{"formula": "YAg₄Ga", "sg": "Cmmm", "xc": "PBEsol", "K0 [GPa]": 102}
{"formula": "Mg₂In₃", "sg": "R3̄m", "case": "-1.5% biaxial strain parallel to (112̄0)", "xc": "PBEsol", "mean atomic volume [A^3/atom]": 23.0}
{"formula": "Pt6FeIr", "sg": "P-3m1", "case": "on the lattice of Rh6FeIr", "xc": "PBEsol", "magnetic moment per atom [μB/atom]": 0.52}
{"formula": "PtB", "sg": "I4/mmm", "case": "sheared by +1.8% between the [110] and [001] axes", "xc": "PBEsol", "density of electronic states g(E) within roughly 0.2 eV on either side of the Fermi level [states/eV per atom]": 0.096, "strain energy [meV atom⁻¹]": 0.758, "τ [GPa]": 0.997}
{"formula": "Sc₄SiGeTe₂", "sg": "P2/m", "xc": "PBEsol", "density of electronic states g(E) within roughly 0.2 eV on either side of the Fermi level [states/eV per atom]": 0.207}
{"formula": "CaS₂", "sg": "Pna2₁", "xc": "r²SCAN+D3(BJ)", "ΔHf [eV atom⁻¹]": -1.64}
{"formula": "Li₄CdN₂", "sg": "C2/m", "case": "+1.2% biaxial strain parallel to (0001)", "xc": "LDA", "mean atomic volume [A^3/atom]": 10.8}
{"formula": "Ge₃Sn₄", "sg": "C2/m", "xc": "MACE-MPA-0 (machine-learned potential)", "mean atomic volume [A^3/atom]": 25.8}
{"formula": "Ba2TlNbO6", "sg": "R-3", "case": "-0.8% uniaxial strain along [0001]", "xc": "r2SCAN", "strain energy [meV atom⁻¹]": 0.503, "σ (uniaxial, tension positive) [GPa]": -1.340}
{"formula": "B2 RhAl", "case": "-0.75% biaxial strain parallel to (001)", "xc": "PBEsol", "density of electronic states g(E) within roughly 0.2 eV on either side of the Fermi level [states/eV per atom]": 0.315, "⟨vF⟩ [10⁵ m/s]": 5.223, "strain energy [meV atom⁻¹]": 1.638, "⟨σ∥⟩ (tension positive) [GPa]": -2.407}
{"formula": "Au₂SnSb", "sg": "P4/mmm", "case": "-0.8% [110] uniaxial strain", "xc": "PBEsol+D3", "calculated bandgap energy [eV]": 0.00}
{"formula": "Na2MnSnSe4", "sg": "I-4", "case": "-1.2% uniaxial strain along [001]", "xc": "PBEsol", "mean atomic volume [A^3/atom]": 28.0}